Calculated properties

Formula, System, Functional, Remark, Result
gaseous GaF2Cl, name: chlorodifluorogallium, binary-encounter-Bethe (BEB) theory on G0W0 levels//ωB97X-D3(BJ), not checked against measurements, electron-impact total ionization cross section (TICS) at 15 eV 0.317 Å²; electron-impact total ionization cross section (TICS) at 20 eV 1.84 Å²; electron-impact total ionization cross section (TICS) at 30 eV 4.25 Å²; electron-impact total ionization cross section (TICS) at 50 eV 6.68 Å²; electron-impact total ionization cross section (TICS) at 70 eV 7.56 Å²; electron-impact total ionization cross section (TICS) at 100 eV 7.84 Å²
gaseous ReO3Cl, name: chlorotrioxorhenium, binary-encounter-Bethe (BEB) theory on Hartree-Fock orbitals with an ωB97M-V threshold, not checked against measurements, electron-impact total ionization cross section (TICS) at 15 eV 0.277 Å²